DFT results

When amorphous Ge9Se91 is calculated with r²SCAN+rVV10 (remark: a learned potential made the glass), the harmonic specific heat at 500 K is 0.312 J/(g K) and the harmonic specific heat at 600 K is 0.314 J/(g K).
We ran r²SCAN+rVV10 on a-Hf20.8Al5.6Zr5.6La2.8O65.3 (remark: a learned potential made the glass) and found that its harmonic specific heat at 500 K is 0.382 J/(g K) and its harmonic specific heat at 600 K is 0.395 J/(g K).
When a-La20.3Hf10.8Ba10.4O50.9N7.6 is calculated with r²SCAN+rVV10 (remark: a learned potential made the glass), the mass density is 6.65 g/cm³.
We ran r²SCAN+rVV10 on a-Zr17.7La12Ge5.7O64.7 (remark: a learned potential made the glass) and found that its mass density is 5.633 g/cm³, its Young's modulus (Y) is 112.103 GPa, its ⟨CN_cation⟩ is 6.401, its average nearest-neighbor bond length is 2.250 Å and its E_form is -3.405 eV per atom.
When a-GeSbSe (atomic ratio Ge:Sb:Se = 31:36:33) is calculated with r²SCAN+rVV10 (remark: a learned potential made the glass), the mass density is 5.35 g/cm³.
We ran r²SCAN+rVV10 on amorphous Al65Hf35 oxide (remark: a learned potential made the glass) and found that its harmonic specific heat at 100 K is 0.146 J/(g K), its harmonic specific heat at 150 K is 0.237 J/(g K), its harmonic specific heat at 200 K is 0.316 J/(g K), its harmonic specific heat at 250 K is 0.380 J/(g K), its harmonic specific heat at 300 K is 0.429 J/(g K) and its harmonic specific heat at 400 K is 0.494 J/(g K).
When Sn on Y's site in amorphous Y2O3 is calculated with HSE06 hybrid DFT (remark: this method failed its lab check; a learned potential made the glass), the SD of the (+1/0) level above E_V over sites is 0.31 eV, the SD of the (0/-1) level above E_V over sites is 0.33 eV and the SD of the (+1/-1) level above E_V over sites is 0.26 eV.
We ran r²SCAN+D3 on amorphous Ge29Ga6Te65 (remark: a learned potential made the glass) and found that its E_form is 0.008 eV per atom.
When a-Hf17.5Ta8.6Si5.7O68.1 is calculated with r²SCAN+rVV10 (remark: a learned potential made the glass; this method failed its lab check; its conductivities tend to be low), the thermal conductivity (Allen-Feldman, 600 K) is 0.804 W m⁻¹ K⁻¹.
When substitutional hydrogen on the oxygen site (HO) in a-ZrO2 (site-averaged) is calculated with HSE06 hybrid DFT (remark: this method missed its lab check; a learned potential made the glass; only 2 of 6 sites gave a value), the vertical transition level (-1 → 0) relative to the valence band maximum is 4.10 eV and the E_C − E_t, vertical transition -1 → 0 is 1.21 eV.
When substitutional tungsten on the silicon site (WSi) in a-SiO2 (site-averaged) is calculated with HSE06 hybrid DFT (remark: this method missed its lab check; a learned potential made the glass; HSE06 spreads holes too much in silica), the vertical transition level (+2 → +1) relative to the valence band maximum is 3.63 eV, the E_C − E_t, vertical transition +2 → +1 is 3.86 eV, the vertical transition level (+1 → +2) relative to the valence band maximum is 0.55 eV, the E_C − E_t, vertical transition +1 → +2 is 6.94 eV, the vertical transition level (+1 → 0) relative to the valence band maximum is 5.47 eV and the E_C − E_t, vertical transition +1 → 0 is 2.02 eV.
We ran r2SCAN meta-GGA on a-Zn25.7Ga19.4O54.9 (remark: a learned potential made the glass) and found that its ε(0) is 11.780.
We ran r²SCAN+rVV10 on a-Hf18.3Al10.9Si6O64.9 (remark: a learned potential made the glass) and found that its minimum thermal conductivity κ_min at 300 K from the Cahill model is 1.0 W m⁻¹ K⁻¹, its κ_min (Cahill-Pohl, high-T limit) is 1.2 W m⁻¹ K⁻¹, its longitudinal acoustic velocity is 5.42 km/s and its shear sound velocity is 2.89 km/s.
When substitutional hydrogen on the oxygen site (HO) in a-Hf2Si2N2O5 (site-averaged) is calculated with HSE06 hybrid DFT (remark: this method failed its lab check in oxides; a learned potential made the glass), the effective on-site correlation energy U at charge 0 is -1.08 eV.
When a-Al33.5Hf2.7Si2.7O61.1 is calculated with r²SCAN+rVV10 (remark: a learned potential made the glass), the mean Z*_Al is 2.81 e, the mean Z*_Hf is 4.47 e, the mean Z*_O is -1.88 e and the mean Z*_Si is 3.26 e.
We ran r²SCAN+rVV10 on a-SiBC:H (41 at.% Si, 23 at.% B, 25 at.% C and 11 at.% H, mass density 2.275 g cm⁻³) (remark: a learned potential made the glass; this method failed its lab check; its conductivities tend to be low) and found that its thermal conductivity (Allen-Feldman, 600 K) is 0.970 W m⁻¹ K⁻¹.
We ran r2SCAN meta-GGA on MoTaTi amorphous alloy (atomic ratio Mo:Ta:Ti = 52:26:22) (remark: a learned potential made the glass; some cells are partly ordered) and found that its harmonic specific heat at 500 K is 0.227 J/(g K) and its harmonic specific heat at 600 K is 0.229 J/(g K).
We ran r²SCAN+rVV10 on a-GeSiSeS (atomic ratio Ge:Si:Se:S = 29:30:22:19) (remark: a learned potential made the glass; its conductivities tend to be high) and found that its minimum thermal conductivity κ_min at 300 K from the Cahill model is 0.50 W m⁻¹ K⁻¹, its κ_min (Cahill-Pohl, high-T limit) is 0.52 W m⁻¹ K⁻¹, its longitudinal acoustic velocity is 3.74 km/s and its shear sound velocity is 2.15 km/s.
We ran r²SCAN+rVV10 on amorphous Hf68Si32 oxide (remark: a learned potential made the glass) and found that its mass density is 7.029 g/cm³, its Young's modulus (Y) is 118.609 GPa, its ⟨CN_cation⟩ is 5.502, its average nearest-neighbor bond length is 1.988 Å and its E_form is -3.448 eV per atom.
We ran r²SCAN+rVV10 on amorphous Ge18As5Te40S37 (remark: a learned potential made the glass; the alloy has partly unmixed) and found that its mean Z*_As is 1.84 e, its mean Z*_Ge is 2.76 e, its mean Z*_S is -1.64 e and its mean Z*_Te is 0.05 e.
When a-Si23.4Mg9.9Ti3.3O63.4 is calculated with r²SCAN with HSE06's shift (remark: a learned potential made the glass), the computed Tauc gap is 4.648 eV and the n at 633 nm is 1.616.
We ran r²SCAN+rVV10 on a-Zn22Ge12.2Sn6.5O59.3 (remark: a learned potential made the glass) and found that its minimum thermal conductivity κ_min at 300 K from the Cahill model is 0.94 W m⁻¹ K⁻¹, its κ_min (Cahill-Pohl, high-T limit) is 1.1 W m⁻¹ K⁻¹, its longitudinal acoustic velocity is 4.96 km/s and its shear sound velocity is 2.58 km/s.
We ran r²SCAN+rVV10 on a-Si19.4Al12.7La5.2O56.4N6.3 (remark: a learned potential made the glass) and found that its mean Z*_Al is 2.74 e, its mean Z*_La is 3.88 e, its mean Z*_N is -2.15 e, its mean Z*_O is -1.83 e and its mean Z*_Si is 3.19 e.
When a-Sn26Ge7.3O66.7 is calculated with r²SCAN+rVV10 (remark: a learned potential made the glass), the mass density is 6.16 g/cm³.